Simulation summary

formula, symmetry, case, method, remark, result
amorphous oxide with a metal composition of In:Ga:Zn = 2:3:1, -, "Ga atom (with a share of the trapped electrons; neighbours O at 1.82, 1.88 and 1.94 Å; nearest metal Zn at 2.45 Å; 1.28 Å from the defect) at an O vacancy (charge 0; the missing O was bonded to 1 In, 1 Ga and 2 Zn; nearest metals Ga at 1.3 Å, Zn at 1.8 Å, Zn at 1.9 Å, In at 2.4 Å and In at 3.3 Å)", LAK ΔSCF on r2SCAN geometries, not checked against measurements; a learned potential made the glass, XPS chemical shift ΔE_b of the Ga 2p level relative to its mean in the defect-free film -0.29 eV
AlH2I* dissociating to AlH2* + I* on Al/Cu-terminated θ-CuAl2(101), -, -, rev-vdW-DF2, the saddle has no imaginary mode on a rigid slab, Al-I separation at the saddle point for the dissociating bond 3.58 angstrom; net Bader charge of the adsorbate at the transition state -0.26 e; zero-point vibrational energy correction to the forward reaction barrier -0.03 eV
diamond cubic Si, Fd-3m, "Te–Se defect pair (Te_{Si}–Se_{Si}), charge +1, spin 1/2, about C3v symmetry, nucleus: Si with 3 Si at 2.33 to 2.35 Å and 1 Te at 2.57 Å, 4.83 Å from the atom with the most spin, mean of 3 alike", PBEsol on HSE06 geometries, probably depends on the cell's size; sensitive to the k-mesh; the isotropic part lacks core polarization, isotropic hyperfine constant a(²⁹Si) -2.32 MHz; A_dip(²⁹Si) (A∥ = A_iso + 2A_dip) -1.43 MHz
reaction Ni(tmeda)Cl2* → NiCl2* + tmeda* on Ni/Si-terminated NiSi(111) precovered with 2.6 N(CH3)2 per nm², -, "1.54 nm² cell, tmeda: tetramethylethylenediamine", r2SCAN+rVV10//rev-vdW-DF2, "the same calculation in rev-vdW-DF2 missed its lab check on clean surfaces' barriers; an adsorbed state may be short-lived; the path may rise further; only an estimate, as no saddle converged; may be bound too weakly, as this method favours another spin; the top lies below the separated reactants or products", energy barrier for the surface reaction from the adsorbed initial state -0.33 eV
theta-Al2O3, C2/m, "Mg–Ga defect pair (Mg_{Al}–Ga_{Al}), charge +1, spin 1, on the Al site with 4 O at a mean 1.77 Å and the Al site with 6 O at a mean 1.93 Å, about C1 symmetry, nucleus: O with 2 Al at 1.83 to 1.97 Å and 1 Mg at 2.10 Å, 3.18 Å from the atom with the most spin", HSE06, -, ¹⁷O A-tensor eigenvalue of smallest magnitude 35.2 MHz; ¹⁷O A-tensor eigenvalue of intermediate magnitude 35.8 MHz; ¹⁷O principal hyperfine coupling constant (largest in magnitude) -147 MHz; core-polarization contribution to the ¹⁷O isotropic hyperfine coupling constant 51.0 MHz
amorphous In-Ga-Zn oxide (In:Ga:Zn = 1:1:2), -, "defect-free, quenched sample 8", LAK ΔSCF on r2SCAN geometries, such values missed their lab check; a learned potential made the glass, shift of the mean ΔBE (O 1s − In 3d) from its value in crystalline In2O3 0.09 eV; change in the average O 1s − Ga 2p binding energy difference relative to crystalline β-Ga2O3 -0.34 eV; shift of the mean ΔBE (O 1s − Zn 2p) from its value in crystalline ZnO -0.54 eV
MoO3 model cluster MoO2(OH)-OMoO2OH at the first transition state of its molybdenum–oxygen bond cleavage by HF in aqueous medium, -, "3 further explicit waters, etchant at 1 mol/L, a path on which the metal first binds the new group; at this point: Mo-F forms and H transfer", B3LYP-D4/C-PCM, -, imaginary-mode frequency ν_i (magnitude) 81 cm-1; incipient Mo–F bond length 2.782 angstrom
bixbyite-structure In2O3(111) fluorinated to 3.4 F per nm², -, "ligand transfer F* + Zn(CH3)2 → CH3* + ZnF(CH3), which hands CH3 to a top In atom (originally bonded to 3 O and 3 F), lateral cell area of 1.78 nm²", r2SCAN+rVV10, -, "ZPE(TS) − ZPE(separated reactants) 0.04 eV; reaction ZPE change, ΔZPE_rxn (separated products minus separated reactants) 0.01 eV"
α-cristobalite SiO2(101) with 4.9 single silanols per nm², -, "reaction In-O-H* + Ti(OMe)4 → In-O-Ti(OMe)3* + MeOH (next cycle's ligand exchange; following O-H* + InMe3 → O-InMe2* + CH4 and then O-InMe2* + H2O → O-InMe(OH)* + CH4 and then O-InMe(OH)* + H2O → O-In(OH)2* + CH4; the grafted In is bonded to one O and one OH of the surface), 1.63 nm² cell", HSE06-D3(BJ)//r2SCAN+rVV10, not checked against measurements; the starting surface has a lower form, "adsorption energy E_ads of the reactant (negative = exothermic) -2.00 eV; final-state energy with the by-product desorbed, referenced to the isolated reactants -0.46 eV; reaction energy from separated reactants to separated products at the most favorable site found -1.04 eV; pre-desorption reaction energy E_rxn (vs. separated reactants) -1.54 eV; energy cost of releasing the product molecule from the surface into the gas phase 1.08 eV"
gaseous AsH2Ph, -, name: phenylarsine, G0W0@ωB97X-D3(BJ)//ωB97X-D3(BJ), not checked against measurements, "IE of occupied level 13, numbered from the top with degenerate levels merged 20.5 eV; IE of occupied level 14, numbered from the top with degenerate levels merged 23.6 eV; IE of occupied level 15, numbered from the top with degenerate levels merged 26.5 eV"
the reaction SiH4* → SiH3* + H* on Si-terminated MnP-type RhSi(011) (axes b < a < c) precovered with 12.6 Si per nm², -, 1.58 nm² cell, rev-vdW-DF2, the search may have missed a lower arrangement of the layer, Si-H separation at the saddle point for the dissociating bond 1.66 angstrom; TS imaginary mode frequency with a frozen slab (absolute value) 267 cm-1; net Bader charge of the adsorbate at the transition state -0.17 e; zero-point vibrational energy correction to the forward reaction barrier -0.06 eV
amorphous oxide with a metal composition of In:Ga:Zn = 5:1:6, -, "H atom (neighbours Zn at 1.68 Å (which has 3 O), Zn at 1.77 Å (4 O); nearest O at 2.55 and 2.73 Å; H at 1.73 Å) at two interstitial H from a split H2 (charge 0; as one H on metal and a hydroxyl; the metals nearest to either H are Zn at 1.7 Å, Zn at 1.8 Å, In at 2.7 Å, Zn at 2.7 Å and Zn at 2.7 Å)", r2SCAN, "such values missed their lab check, which had only other elements; a learned potential made the glass", ²H quadrupolar coupling constant (C_Q) 0.044 MHz; quadrupole asymmetry parameter η 0.82
4H-SiC, -, "substitutional Nb impurity at the Si site (Nb_{Si}), 1×10²⁰ defects per cm³ on Si k sites of the 4H polytype, -1 charge state, 2 unpaired electrons each, excluding scattering by free carriers, orientationally averaged", HSE06 (partly with r2SCAN force constants) + T-matrix and Boltzmann transport, "the same calculation in r2SCAN missed its lab check on dopants that give free carriers; the defect's scattering is probably a little low; leaves out scattering by the defect's spin or reorientation; rough, as its electronic state depends on the k-points", phononic thermal conductivity k_ph at 200 K 260 W/mK; phononic thermal conductivity k_ph at 400 K 129 W/mK; phononic thermal conductivity k_ph at 600 K 90.8 W/mK
Al on Si's site with added H near the interface of SiO2 on the polar faces of 4H-SiC, -, "0.6 Å into the 4H-SiC from interface 1, the Si face, (0001), of 4H-SiC against SiO2", r2SCAN, one site in one model; shallow levels aren't counted; its depth differs with its charge, energetically favored charge state across the whole 4H-SiC bandgap 0.00 e
amorphous gallium zinc oxide (Ga:Zn = 1:1 in atomic ratio) with interstitial oxygen, -, "site stable as a peroxide at charge 0, O coordinated by Ga (1.92 Å) and Ga (1.93 Å), its partner O by Zn (2.04 Å) and Zn (2.13 Å), with E_F at the CBM and the chemical potential taken from ½O2", HSE06 (relaxed in HSE06), "a learned potential made the glass; not checked against measurements, and a related check on crystals missed; one site in one model; may include the glass's own relaxation", "defect formation energy, q = 0 1.17 eV"
Al(C2H5)2F* on Al-terminated NiAl(100), -, -, rev-vdW-DF2, "this method missed its lab check on binding energies; some starts fell apart, so it may be short-lived", adsorption free energy in the harmonic approximation at 200 °C and 10 Pa -0.69 eV; adsorption free energy in the harmonic approximation at 300 °C and 10 Pa -0.40 eV; adsorption free energy in the harmonic approximation at 400 °C and 10 Pa -0.11 eV
amorphous oxide of Ga and Zn in the atomic ratio 5:1, -, "O atom (bonded to 1 Ga and 2 Zn; 3.96 Å from the defect) at interstitial H (charge -1; as H on metal; nearest metals Ga at 1.5 Å, Ga at 2.4 Å, Ga at 2.6 Å, Ga at 3.0 Å and Ga at 3.1 Å)", HSE06 on r2SCAN geometries, such values missed their lab check; a learned potential made the glass; usually not the lowest form at this charge, ¹⁷O quadrupolar coupling constant C_Q 4.93 MHz
LaF3 (0001) surface, -, "ligand transfer F* + Zn(C2H5)2 → C2H5* + ZnF(C2H5), which hands C2H5 to a top La atom (originally bonded to 9 F), lateral cell area of 1.33 nm²", transition-state theory on rev-vdW-DF2//r2SCAN+rVV10, r2SCAN+rVV10 missed its lab check on barriers; a lower path may exist; the barrier may be largely the molecule's release from another site; the products lie above the transition state, "base-10 logarithm of the forward rate per unoccupied site in s⁻¹, from the gas at 1 Torr, 150 °C -13.8; base-10 logarithm of the forward rate per unoccupied site in s⁻¹, from the gas at 1 Torr, 250 °C -11.1; base-10 logarithm of the forward rate per unoccupied site in s⁻¹, from the gas at 1 Torr, 350 °C -9.2; log10 k_ads→TS (s⁻¹) at 150 °C, adsorbed state as reactant -6.8; log10 k_ads→TS (s⁻¹) at 250 °C, adsorbed state as reactant -3.1; log10 k_ads→TS (s⁻¹) at 350 °C, adsorbed state as reactant -0.6"
a shorted capacitor of tetragonal (P42/nmc) Hf0.5Zr0.5O2 (100) between Ta-ended TaN(111) electrodes, -, "8 cation planes thick, ordered alloy, clamped to the polar phase's lattice, pseudocubic indices, fourfold axis in the plane along the polar phase's long axis, rock-salt TaN strained to fit the film, abrupt single-domain model", TASK on r2SCAN+rVV10 geometries, "not checked against measurements; some inner layers became distorted; an electrode reconstructed; rough, as the potential in the film isn't linear", through-thickness electric field in the film (absolute value) 0.3 MV/cm
amorphous oxide of In and Ga in the atomic ratio 3:1, -, "O atom (bonded to 2 In and 1 Ga; 3.91 Å from the defect) at interstitial H (charge +1; as a hydroxyl; nearest metals In at 2.4 Å, In at 2.6 Å, In at 2.6 Å, In at 2.8 Å and In at 2.9 Å)", HSE06 on r2SCAN geometries, such values missed their lab check; a learned potential made the glass, ¹⁷O quadrupolar coupling constant C_Q 5.83 MHz
Y substituting for Ru in amorphous Ru50Zr50, -, avg. over sites, r2SCAN, a learned potential made the glass, Bader charge on the Y atom 1.21 e; volume enclosed by the zero-flux surfaces around Y 15.8 Å³; local magnetic moment of Y 0 Bohr magnetons; distance from Y to its nearest neighbor 2.67 angstrom
amorphous In-Ga-Zn oxide (In:Ga:Zn = 3:2:1), -, "Ga atom (bonded to 4 O; 3.53 Å from the defect) at an O vacancy (charge 0; the missing O was bonded to 2 In and 2 Ga; nearest metals Ga at 1.7 Å, Ga at 1.8 Å, In at 2.0 Å, In at 2.4 Å and In at 3.5 Å)", HSE06 on r2SCAN geometries, such values missed their lab check; a learned potential made the glass; includes a lasting rearrangement of the glass, C_Q (e²qQ/h) of ⁷¹Ga 16.1 MHz
wurtzite GaN, P6_3mc, "vacancy–P defect pair (V_{N}–P_{N}), overall spin moment 1 μB when the defect charge is +2, 0 μB when it is +1", HSE06, one charge is never the lowest (negative U); such energies were too low in their lab check, vertical photoluminescence energy for electron capture at charge +2 1.97 eV; optical ionization energy (vertical) for hole detrapping from charge +2 1.24 eV
Ti adatom on Ag(111), -, not reacted with the substrate, r2SCAN+rVV10, this method missed its lab check, "−E_ads, relative to the free atom (positive for stable adsorption) 2.55 eV"
PtCl2(CO)2 adsorbed on Si-terminated PtSi(011) (axes b < a < c) precovered with 5.7 I per nm², -, 1.58 nm² cell, rev-vdW-DF2, the surface itself rearranges; it may split as it lands, net Bader charge of the adsorbate -0.05 e; ΔΦ (after minus before adsorption) 0.03 eV; highest harmonic vibrational frequency of the adsorbate 2123 cm-1
rutile SnO2, P42/mnm, "Hg on Sn's site, in its lowest form at each charge", HSE06, the supercell may bias an open shell's anisotropy; not checked against measurements, "dE_f/dε_∥ ((001) biaxial strain, tension positive, charge state -1, E_F = E_VBM) -71 meV/%; first derivative of the defect formation energy with respect to tensile strain, [100] uniaxial stress, q = -1, Fermi level pinned at the top of the valence band -15 meV/%"
TiB2, P6/mmm, Bi on B's site, r2SCAN, not checked against measurements; may not be converged with the cell's size, solution energy of Bi relative to bulk Bi and bulk B 12.40 eV
amorphous oxide of In and Zn in the atomic ratio 1:2, -, "O atom (bonded to 2 In and 2 Zn; 2.98 Å from the defect) at interstitial H (charge -1; as H on metal; nearest metals In at 1.9 Å, Zn at 2.0 Å, In at 2.2 Å, In at 3.2 Å and In at 3.2 Å)", r2SCAN, such values missed their lab check; a learned potential made the glass; usually not the lowest form at this charge, ¹⁷O quadrupolar coupling constant C_Q 2.01 MHz; quadrupole asymmetry parameter η 0.63
NbC, Fm-3m, "substitutional Be impurity at the C site (Be_{C}), chemical potentials bounded by the elemental phases or spontaneous vacancy formation, competing compounds not considered", optB86b-vdW on r2SCAN geometries, not checked against measurements, "solution energy of Be under Nb-rich conditions, relative to bulk Be 1.43 eV; solution energy of Be under C-rich conditions, relative to bulk Be 1.56 eV"
"O interstitial at the Σ27 boundary joining (1 -4 1) and (-11 -4 5) planes of two bcc W grains, asymmetric, misorientation 35.4°", -, "MLIP stability rank 80/88 (rank 1 most stable), solute coverage 0.78 atoms/nm²", LAK + Landauer transport, the same calculation in r2SCAN missed its lab check on pure metals' clean boundaries; it moved off that site as it relaxed, added area-specific resistance vs. the undoped boundary 0.241 fΩ m²; RA 1.90 fΩ m²; mean electron reflectance with the (1 -4 1) grain as the incident side 59.5 %; mean electron reflectance with the (-11 -4 5) grain as the incident side 57.9 %; area-normalized Landauer conductance 0.3095 ×10¹⁵ S/m²
amorphous In-Ga-Zn oxide (In:Ga:Zn = 1:2:1), -, "O atom (neighbours Ga at 1.83 Å (which has 3 O), Ga at 1.85 Å (5 O), Ga at 1.89 Å (5 O); 2.56 Å from the defect) at an O vacancy holding two H (charge 0; as two H on metals; the missing O was bonded to 2 Ga and 1 Zn; nearest metals Zn at 1.7 Å, Ga at 1.9 Å, Ga at 2.1 Å, Ga at 3.1 Å and Zn at 3.3 Å)", HSE06 ΔSCF on r2SCAN geometries, not checked against measurements; a learned potential made the glass, XPS chemical shift ΔE_b of the O 1s level relative to its mean in the defect-free film 0.29 eV
WC, P-6m2, "Y migration by the vacancy mechanism, on W's site, paired with a vacancy of W", RPBE on r2SCAN geometries, not checked against measurements; activation energies built on it missed their lab check, migration energy in the (001) plane 4.21 eV; upper limit on the migration energy for diffusion in all three dimensions 4.25 eV; energy of the highest solute–vacancy exchange transition state above the lowest-energy solute–vacancy pair 1.32 eV